At the scalar-relativistic r2SCAN level, an isolated pair of neutral He and W atoms (lowest electronic state found, relative to the separate atoms) (remark: not checked against measurements) shows an interaction energy at a separation of 0.35 Å of 673.4 eV, an interaction energy at a separation of 0.4 Å of 476.5 eV, an interaction energy at a separation of 0.45 Å of 344.1 eV and an interaction energy at a separation of 0.5 Å of 252.7 eV. According to scalar-relativistic LDA, the H–Cr pair (neutral atoms, isolated) (pair energy minus the sum of the isolated-atom energies, lowest state found) (remark: not checked against measurements) has an interaction energy at a separation of 0.25 Å of 386.5 eV, an interaction energy at a separation of 0.3 Å of 260.0 eV, an interaction energy at a separation of 0.35 Å of 178.8 eV, an interaction energy at a separation of 0.4 Å of 125.5 eV, an interaction energy at a separation of 0.45 Å of 89.78 eV and an interaction energy at a separation of 0.5 Å of 65.44 eV. At the scalar-relativistic ωB97M-V level, the O–In pair (neutral atoms, isolated) (pair energy minus the sum of the isolated-atom energies, lowest state found) (remark: not checked against measurements) shows an interaction energy at a separation of 1.1 Å of 36.41 eV, an interaction energy at a separation of 1.2 Å of 20.77 eV, an interaction energy at a separation of 1.3 Å of 10.71 eV, an interaction energy at a separation of 1.4 Å of 4.408 eV, an interaction energy at a separation of 1.5 Å of 0.600 eV and an interaction energy at a separation of 1.6 Å of -1.589 eV. At the scalar-relativistic r2SCAN level, an isolated pair of neutral O and Mo atoms (lowest electronic state found, relative to the separate atoms) (remark: not checked against measurements) shows an interaction energy at a separation of 1 Å of 34.56 eV, an interaction energy at a separation of 1.1 Å of 17.40 eV, an interaction energy at a separation of 1.2 Å of 7.193 eV, an interaction energy at a separation of 1.3 Å of 1.112 eV, an interaction energy at a separation of 1.4 Å of -2.347 eV and an interaction energy at a separation of 1.5 Å of -4.157 eV. At the scalar-relativistic r2SCAN level, an isolated pair of neutral Xe and La atoms (lowest electronic state found, relative to the separate atoms) (remark: not checked against measurements; r2SCAN's free La atom has a configuration that isn't the lowest in CCSD(T)) shows an interaction energy at a separation of 3.25 Å of 0.084 eV, an interaction energy at a separation of 3.5 Å of 0.003 eV and an interaction energy at a separation of 3.75 Å of -0.020 eV. At the scalar-relativistic LDA level, the Ne–Mn pair (neutral atoms, isolated) (pair energy minus the sum of the isolated-atom energies, lowest state found) (remark: not checked against measurements) shows an interaction energy at a separation of 0.9 Å of 68.35 eV, an interaction energy at a separation of 1 Å of 43.95 eV, an interaction energy at a separation of 1.1 Å of 27.60 eV, an interaction energy at a separation of 1.2 Å of 17.33 eV, an interaction energy at a separation of 1.3 Å of 11.05 eV and an interaction energy at a separation of 1.4 Å of 7.042 eV. According to scalar-relativistic Hartree-Fock, the Fe–Ag pair (neutral atoms, isolated) (pair energy minus the sum of the isolated-atom energies, lowest state found) (remark: not checked against measurements) has an interaction energy at a separation of 1.3 Å of 41.22 eV, an interaction energy at a separation of 1.4 Å of 27.08 eV, an interaction energy at a separation of 1.5 Å of 17.91 eV, an interaction energy at a separation of 1.6 Å of 11.91 eV, an interaction energy at a separation of 1.8 Å of 5.269 eV and an interaction energy at a separation of 2 Å of 2.202 eV. According to scalar-relativistic LDA, the Mo–Xe pair (neutral atoms, isolated) (pair energy minus the sum of the isolated-atom energies, lowest state found) (remark: not checked against measurements) has an interaction energy at a separation of 1.4 Å of 56.88 eV, an interaction energy at a separation of 1.5 Å of 38.29 eV, an interaction energy at a separation of 1.6 Å of 25.67 eV, an interaction energy at a separation of 1.8 Å of 11.42 eV, an interaction energy at a separation of 2 Å of 4.985 eV and an interaction energy at a separation of 2.2 Å of 2.223 eV. According to scalar-relativistic PBE0, the Os–Au pair (neutral atoms, isolated) (pair energy minus the sum of the isolated-atom energies, lowest state found) (remark: not checked against measurements; lacks spin-orbit coupling, which matters here) has an interaction energy at a separation of 1.2 Å of 125.4 eV, an interaction energy at a separation of 1.3 Å of 79.40 eV, an interaction energy at a separation of 1.4 Å of 50.42 eV, an interaction energy at a separation of 1.5 Å of 31.88 eV, an interaction energy at a separation of 1.6 Å of 19.83 eV and an interaction energy at a separation of 1.8 Å of 6.869 eV. At the scalar-relativistic MP2 level, the In–Ir pair (neutral atoms, isolated) (pair energy minus the sum of the isolated-atom energies, lowest state found) (remark: not checked against measurements; lacks spin-orbit coupling, which matters here) shows an interaction energy at a separation of 1.8 Å of 5.481 eV, an interaction energy at a separation of 2 Å of -0.108 eV, an interaction energy at a separation of 2.2 Å of -2.353 eV and an interaction energy at a separation of 2.4 Å of -2.511 eV. At the scalar-relativistic Hartree-Fock level, the Cu–Y pair (neutral atoms, isolated) (pair energy minus the sum of the isolated-atom energies, lowest state found) (remark: not checked against measurements) shows an interaction energy at a separation of 0.6 Å of 1015.4 eV, an interaction energy at a separation of 0.7 Å of 552.1 eV, an interaction energy at a separation of 0.8 Å of 312.1 eV, an interaction energy at a separation of 0.9 Å of 185.8 eV, an interaction energy at a separation of 1 Å of 115.2 eV and an interaction energy at a separation of 1.1 Å of 73.22 eV. At the scalar-relativistic PBE0 level, the Ru–I pair (neutral atoms, isolated) (pair energy minus the sum of the isolated-atom energies, lowest state found) (remark: not checked against measurements) shows an interaction energy at a separation of 2.4 Å of -2.731 eV. According to scalar-relativistic Hartree-Fock, the He–As pair (neutral atoms, isolated) (pair energy minus the sum of the isolated-atom energies, lowest state found) (remark: not checked against measurements) has an interaction energy at a separation of 0.3 Å of 554.3 eV, an interaction energy at a separation of 0.35 Å of 385.3 eV, an interaction energy at a separation of 0.4 Å of 280.4 eV, an interaction energy at a separation of 0.45 Å of 210.9 eV, an interaction energy at a separation of 0.5 Å of 161.7 eV and an interaction energy at a separation of 0.6 Å of 96.90 eV. At the scalar-relativistic PBE0 level, an isolated pair of neutral S atoms (lowest electronic state found, relative to the separate atoms) (remark: not checked against measurements) shows an interaction energy at a separation of 1 Å of 69.61 eV, an interaction energy at a separation of 1.1 Å of 42.42 eV, an interaction energy at a separation of 1.2 Å of 24.09 eV, an interaction energy at a separation of 1.3 Å of 12.22 eV, an interaction energy at a separation of 1.4 Å of 4.759 eV and an interaction energy at a separation of 1.5 Å of 0.210 eV. According to scalar-relativistic Hartree-Fock, the Ge–La pair (neutral atoms, isolated) (pair energy minus the sum of the isolated-atom energies, lowest state found) (remark: not checked against measurements) has an interaction energy at a separation of 2.2 Å of 1.034 eV and an interaction energy at a separation of 2.4 Å of -0.346 eV. According to scalar-relativistic ωB97M-V, an isolated pair of neutral Na and Cr atoms (lowest electronic state found, relative to the separate atoms) (remark: not checked against measurements) has an interaction energy at a separation of 0.45 Å of 770.3 eV, an interaction energy at a separation of 0.5 Å of 556.8 eV, an interaction energy at a separation of 0.6 Å of 313.6 eV, an interaction energy at a separation of 0.7 Å of 194.2 eV, an interaction energy at a separation of 0.8 Å of 128.7 eV and an interaction energy at a separation of 0.9 Å of 86.59 eV. According to scalar-relativistic CCSD(T), the Na–Te pair (neutral atoms, isolated) (pair energy minus the sum of the isolated-atom energies, lowest state found) (remark: not checked against measurements; the basis may hold a barely bound electron too tightly) has an interaction energy at a separation of 0.2 Å of 10212.8 eV and an interaction energy at a separation of 0.4 Å of 2076.6 eV. At the scalar-relativistic LDA level, the K–In pair (neutral atoms, isolated) (pair energy minus the sum of the isolated-atom energies, lowest state found) (remark: not checked against measurements) shows an interaction energy at a separation of 0.25 Å of 9662.9 eV, an interaction energy at a separation of 0.3 Å of 6433.8 eV, an interaction energy at a separation of 0.35 Å of 4339.2 eV, an interaction energy at a separation of 0.4 Å of 3043.5 eV, an interaction energy at a separation of 0.45 Å of 2206.7 eV and an interaction energy at a separation of 0.5 Å of 1644.7 eV. According to scalar-relativistic MP2, the Li–Mo pair (neutral atoms, isolated) (pair energy minus the sum of the isolated-atom energies, lowest state found) (remark: not checked against measurements; less sure, as one determinant describes the pair poorly) has an interaction energy at a separation of 1.6 Å of 3.531 eV, an interaction energy at a separation of 1.8 Å of 1.657 eV, an interaction energy at a separation of 2 Å of 0.550 eV, an interaction energy at a separation of 2.2 Å of -0.093 eV and an interaction energy at a separation of 2.4 Å of -0.435 eV. According to scalar-relativistic MP2, the Zr–Pb pair (neutral atoms, isolated) (pair energy minus the sum of the isolated-atom energies, lowest state found) (remark: not checked against measurements; lacks spin-orbit coupling, which matters here) has an interaction energy at a separation of 1.1 Å of 188.7 eV, an interaction energy at a separation of 1.2 Å of 125.8 eV, an interaction energy at a separation of 1.3 Å of 84.86 eV, an interaction energy at a separation of 1.4 Å of 57.54 eV, an interaction energy at a separation of 1.5 Å of 38.87 eV and an interaction energy at a separation of 1.6 Å of 25.82 eV. According to scalar-relativistic CCSD(T), the C–Na pair (neutral atoms, isolated) (pair energy minus the sum of the isolated-atom energies, lowest state found) (remark: not checked against measurements) has an interaction energy at a separation of 1.3 Å of 6.664 eV, an interaction energy at a separation of 1.4 Å of 4.522 eV, an interaction energy at a separation of 1.5 Å of 2.383 eV, an interaction energy at a separation of 1.6 Å of 0.828 eV, an interaction energy at a separation of 1.8 Å of -0.980 eV and an interaction energy at a separation of 2 Å of -1.724 eV. According to scalar-relativistic r2SCAN, an isolated pair of neutral Be and Xe atoms (lowest electronic state found, relative to the separate atoms) (remark: not checked against measurements) has an interaction energy at a separation of 0.9 Å of 85.27 eV, an interaction energy at a separation of 1 Å of 60.06 eV, an interaction energy at a separation of 1.1 Å of 42.76 eV, an interaction energy at a separation of 1.2 Å of 30.42 eV, an interaction energy at a separation of 1.3 Å of 21.56 eV and an interaction energy at a separation of 1.4 Å of 15.31 eV. According to scalar-relativistic MP2, an isolated pair of neutral Ar and As atoms (lowest electronic state found, relative to the separate atoms) (remark: not checked against measurements) has an interaction energy at a separation of 1.5 Å of 15.19 eV, an interaction energy at a separation of 1.6 Å of 10.59 eV, an interaction energy at a separation of 1.8 Å of 5.570 eV, an interaction energy at a separation of 2 Å of 3.394 eV, an interaction energy at a separation of 2.2 Å of 2.464 eV and an interaction energy at a separation of 2.4 Å of 1.458 eV. At the scalar-relativistic Hartree-Fock level, the Sn–Bi pair (neutral atoms, isolated) (pair energy minus the sum of the isolated-atom energies, lowest state found) (remark: not checked against measurements; lacks spin-orbit coupling, which matters here) shows an interaction energy at a separation of 2 Å of 5.701 eV, an interaction energy at a separation of 2.2 Å of 2.211 eV and an interaction energy at a separation of 2.4 Å of 0.617 eV.